Simulation summary

| compound | symmetry | functional | K0 [GPa] |
|---|---|---|---|
| Pb4AgO4Cl | P4/n | r2SCAN+rVV10 | 24 |
| orthorhombic Cu2BaSe2 | - | r2SCAN | 63 |